Computed values

crystal  space group  case  expt.  method  remark  result
bismuth oxyselenide(101) surface  I4/mmm  t_film = 7.4 Å  -  DFT-PBEsol  -  surface energy σ 0.49 J m⁻²
Sr4Ti2NbSnO12  I4/mmm  -  -  DFT-PBE  -  average volume per atom 13.0 Å^3/atom
ordered In0.2Ga0.4Al0.4As  Cm  -  -  DFT (LDA)  -  average volume per atom 23.2 Å^3/atom
FePtNi2  Cmmm  neutral Pt vacancy, 32-atom cell, from the pure elements  -  MACE-MPA-0 (machine-learned potential)  -  formation energy E_f 2.02 eV
ordered Ge0.5Si2.5N4  I-4  Bi_Si center (site 2 of 2), 1 of 20 replaced  -  PBE+D3  doubtful: it includes the strain energy of another functional's geometry  energy of substitution 6.40 eV
CuCrSe2  R3m  neutral Se vacancy (6-fold site), 28-atom cell  -  SCAN  -  electronic DOS in a window of about ±0.4 eV centered on the Fermi energy 0.062 states/eV per atom; spin polarization near EF 88.35 %; net spin magnetisation per cell 21 μ_B; maximum local spin moment 3.094 μ_B
ordered Sc0.5Ga0.25Al0.25N(11-20) surface  P3m1  t_film = 8.3 Å  -  HSEsol  -  theoretical band gap 3.15 eV
PdNiGe2  Pmm2  -  -  PET-OMat-S (machine-learned potential)  -  Voigt–Reuss–Hill shear modulus 36.84 GPa; Hill-averaged Young's modulus 100.4 GPa; C11 132.5 GPa; C12 116.0 GPa; C13 101.2 GPa; C33 210.8 GPa
HfMoAs2  Imm2  Mo_As⁰ center (next to 2 Hf and 4 Mo), 36 atoms/cell  -  WC  -  electronic DOS in a window of about ±0.4 eV centered on the Fermi energy 0.342 states/eV per atom
ordered Hf0.5Ti0.5N  P4/mmm  -  -  DFT-PBEsol  -  lattice parameter a 3.094 Å; c-axis lattice parameter 4.366 Å
carborundum  P3m1  P_C center (site 5 of 5), 1 of 20 replaced  undoped SiC (4H, P63mc): band gap 3.26 eV (below 5 K)  LAK  -  theoretical largest energy gap near the Fermi level 2.064 eV; theoretical E_gap (HOMO-LUMO) 0.000 eV
ordered VSe0.5Te1.5  P3m1  -  -  PBE+D3(BJ)  -  lattice parameter a 3.477 Å; c-axis lattice parameter 13.03 Å